Calculated properties

At the rev-vdW-DF2 level, Co(CH2CHCH2)(CO)2(a) → Co(CH2CHCH2)(CO)(a) + CO(a), CoAl(110), Al/Co termination (remark: this method missed its lab check; an earlier saddle may be higher) shows an activation barrier from the adsorbed reactant of 0.32 eV.
At the r2SCAN+rVV10//rev-vdW-DF2 level, NH2 adsorbed on Co/Si-terminated CoSi(100) (remark: the same calculation in rev-vdW-DF2 missed its lab check; the energy of spin polarization is rev-vdW-DF2's; the slab's lower magnetic state isn't used) shows a formation energy (against NH3(g) and H2(g)) of -1.05 eV.
According to RPBE, the (10-11)[1-210] symmetric tilt grain boundary in hcp Ru (remark: not checked against measurements) has a work of separation of 4.85 J/m².
According to rev-vdW-DF2, the surface reaction CH3C_ads → CH3_ads + C_ads at the N/Ti-terminated (100) surface of TiN (remark: not checked against measurements) has a reaction energy (each species adsorbed separately) of 0.88 eV.
According to r2SCAN+rVV10, aluminum-doped Hf0.5Zr0.5O2, monoclinic P21/c polymorph, 6.25% cation-site substitution, 1.56% of O sites vacant as compensation (cell and ions relaxed to zero stress, single Hf15Zr15Al2O63 SQS cell) (remark: not checked against measurements) has a computed band gap (counting any defect levels) of 4.24 eV.
At the hybrid DFT (HSE06) level, V_O with added S near the a-HfO2/a-InGa3Zn2O8 interface (0.2 Å deep in a-HfO2, measured from interface 1) (remark: one site in one model; its depth differs with its charge; this method missed its lab check) shows an isotropic S-33 hyperfine coupling of the atom with the most spin (charge state +3) of 18.5 MHz.
At the LC-ωPBE-D3(BJ)/SMD//B3LYP-D4 level, the aqueous cleavage of the Si-N bond of Si(NH2)3-N(CH3)SiH3 (a cluster model of SiCN) by HF2⁻ (3 further explicit waters, etchant at 1 mol/L, associative path) (remark: this method missed its lab check; probably overstates the barrier, as another protonated group would leave first; ωB97M-V's Si-N barriers are far below those from measured etch rates) shows a Gibbs energy barrier at 25 °C (largest rise from the reactants or any minimum reached first) of 59.7 kJ/mol and a log10 of the Eyring rate per bond in s⁻¹ (25 °C, 1 mol/L of etchant) of 2.3.
At the DFT (r2SCAN) level, an interstitial Ru atom in sapphire (alumina) (charge -2, atom: Al with 4 O at 1.78 to 2.32 Å and 1 Ru at 2.18 Å, 2.2 Å from the defect) shows a Bader charge of Al (ground state) of 2.38 e and a change in the Bader charge of Al (from the perfect crystal) of -0.13 e.
According to harmonic transition-state theory on rev-vdW-DF2, the reaction SiF2N(CH3)2* → SiFN(CH3)2* + F* on Si-terminated tetragonal WSi2(112) (remark: this method missed its lab check on barriers) has a log10 of the forward rate constant in s⁻¹ (200 °C) of 5.9, a log10 of the forward rate constant in s⁻¹ (300 °C) of 7.1 and a log10 of the forward rate constant in s⁻¹ (400 °C) of 8.0.
At the r2SCAN+rVV10 level, octafluorocyclobutane adsorbed on a free monolayer of WSe2 (0.66 intact molecules per nm²) shows a deformation energy of the surface of 0.00 eV, a deformation energy of the adsorbate of 0.01 eV, an interaction energy of the deformed adsorbate and surface of -0.35 eV and a nonlocal dispersion term of the adsorption energy of -0.29 eV.
According to ωB97M-V//r2SCAN+rVV10, NF3 on clean Si0.5Ge0.5(100)-p(2×2) with buckled dimers (coverage 0.82 per nm², reacted: split into NF (on Ge and Si), F (on Si) and F (on Ge), 2 F-N bonds opened) (remark: the same calculation in r2SCAN+rVV10 missed its lab check; one random arrangement of the alloy; other products may be lower) has a reactive adsorption energy from the gas (negative if exothermic) of -8.14 eV.
At the harmonic transition-state theory on rev-vdW-DF2 level, the dissociation step CHNH2(a) → NH2(a) + CH(a) on the Si-terminated C49-TiSi2(021) slab (bulk cell with a < c < b) (remark: this method missed its lab check on barriers) shows a log10 of the forward rate constant in s⁻¹ (200 °C) of 2.0, a log10 of the forward rate constant in s⁻¹ (300 °C) of 4.0, a log10 of the forward rate constant in s⁻¹ (400 °C) of 5.4 and a log10 of the backward rate constant in s⁻¹ (300 °C, per site at unit coverages) of -10.8.
According to PBE0-D3(BJ)//ωB97X-D3(BJ), the production of NH2⁻ plus Nb(NH2)3 by dissociative attachment of a free electron to vapor-phase Nb(NH2)4 (remark: not checked against measurements) has a thermochemical threshold energy at 0 K of 3.33 eV.
At the r2SCAN-D4//PBE0-D3(BJ) level, the gas-phase reaction LaCl2(NEt2) → LaCl2 + NEt2 (remark: not checked against measurements) shows a bond dissociation enthalpy at 298 K of 344.6 kJ/mol.
At the DFT (r2SCAN) level, a Ge-on-Ni substitution in nickel disilicide (space group #225) (remark: not checked against measurements; the real crystal may never be dilute in its defects) shows a formation energy relative to that of Ge's most stable site (extreme Ni-rich limit, where a native defect costs no energy) of 2.83 eV, a formation energy relative to that of Ge's most stable site (extreme Si-rich limit, where a native defect costs no energy) of 0.58 eV and a formation energy relative to that of Ge's most stable site (chemical potentials midway between their two extremes) of 1.71 eV.
At the LAK on r2SCAN geometries level, an O atom (bonded to 3 In; to 3 In and 1 Zn without the defect; 3.09 Å from the defect) at interstitial H (charge -1; as H on metal; nearest metals Zn at 1.7 Å, In at 1.9 Å, In at 2.9 Å, Zn at 3.1 Å and In at 3.5 Å) in amorphous In-Ga-Zn oxide (In:Ga:Zn = 5:1:3) (remark: such values missed their lab check; a learned potential made the glass; usually not the lowest form at this charge; includes a lasting rearrangement of the glass) shows a quadrupole coupling C_Q of ¹⁷O of 3.63 MHz.
At the DFT (r2SCAN) level, V_O in a-Ga-Zn-O (Ga:Zn = 1:2) (156-atom cell, configuration 2) (remark: a learned potential made the glass; not checked against measurements; the RPA puts such levels lower in energy; corrected for the glass's own relaxation) shows a transition level below conduction band (+2/0, between each charge's most stable site) of -0.34 eV.
According to ωB97M-V//ωB97X-D3(BJ), gaseous LuCl2 (name: lutetium dichloride) has a Lu 6s share of the extra electron's orbital in the relaxed anion of 72 %, a Lu 5d share of the extra electron's orbital in the relaxed anion of 16 %, a share of the extra electron's orbital in the relaxed anion that lies outside the free atoms' occupied shells of 9 % and a root-mean-square radius of the extra electron's orbital in the relaxed anion of 2.3 Å.
At the PBEsol + Boltzmann transport with a constant mean free path level, YAuSn (space group #186) (after r2SCAN structural relaxation) (remark: the same calculation in r2SCAN missed its lab check; the mean Hall coefficient's sign depends on the scattering that is assumed) shows an ordinary weak-field Hall coefficient at 295 K (negative if electron-like) (field along a) of -47.4 ×10⁻¹⁰ m³/C, an ordinary weak-field Hall coefficient at 295 K (negative if electron-like) (field along c) of 22.5 ×10⁻¹⁰ m³/C and an ordinary weak-field Hall coefficient at 295 K (negative if electron-like) (averaged over directions) of -24.1 ×10⁻¹⁰ m³/C.
At the PBE0-D3(BJ)//ωB97X-D3(BJ) level, the reaction GaH3(OH2)(g) + e⁻ → GaH2(OH2)⁻(g, weakly bound fragment complex) + H(g) (remark: not checked against measurements) shows a thermochemical threshold energy at 0 K of 2.06 eV.
At the a collision-limit estimate on ωB97M-V//PBE0-D3(BJ) level, the gas-phase reaction CoCl2(AsH3) → CoCl2 + AsH3 (remark: not checked against measurements) shows a log10 of an upper bound on the high-pressure rate constant in s⁻¹ (200 °C) of 10.9, a log10 of an upper bound on the high-pressure rate constant in s⁻¹ (300 °C) of 11.7 and a log10 of an upper bound on the high-pressure rate constant in s⁻¹ (400 °C) of 12.3.
According to hybrid DFT (HSE06), dangling bond on a silicon atom with two Si and one O nearest neighbors, in the vicinity of the interface of the Si(001)/SiO2/HfO2 stack (0.6 Å into the Si from interface 1, the upper (001) face of Si against SiO2, total charge 0, reaction: Si• + H2O → Si-OH + H) (remark: one path at one site in one model; the released atom ends up bonded, not free; an end point may not be fully relaxed; not checked against measurements) has an energy of the transition state relative to the neutral dangling bond alone and H2O in the gas of 0.62 eV.
At the ωB97M-V//r2SCAN+rVV10 level, the reaction O-HfCl3* + H2S → O-HfCl2(SH)* + HCl (co-reactant's ligand exchange; following O-H* + HfCl4 → O-HfCl3* + HCl; the grafted Hf is bonded to one O and one OH of the surface) on hydroxylated α-cristobalite SiO2(101) with 4.9 single silanols per nm² (1.63 nm² slab cell) (remark: not checked against measurements) shows an adsorption energy before reaction (negative if bound) of -0.54 eV, a reaction energy (from the separated reactants to the separated products) of 0.69 eV, a reaction energy (from the separated reactants to the separated products, at the best site found) of 0.63 eV, a reaction energy (from the separated reactants to the adsorbed products, before desorption) of 0.51 eV and a desorption energy of the gaseous product of 0.18 eV.
At the ωB97M-V//ωB97X-D3(BJ) level, gaseous HfCl2(NCO) (name: dichloro(isocyanato)hafnium) (remark: not checked against measurements) shows an adiabatic ionization energy of 7.55 eV.